Computed values

Compound	Case	Method	Remark	Change in adsorbate binding energy from the clean surface (positive = weakened, negative = strengthened) [eV]
(CH₃)₃CNH₂ on Ru(0001) with preadsorbed ethylbenzene (1.3 molecules/nm²)	1.59 nm² cell, PhEt: ethylbenzene	optB88-vdW//rev-vdW-DF2	the same calculation in rev-vdW-DF2 missed its lab check on clean surfaces; the clean surface's cell may differ in width	0.20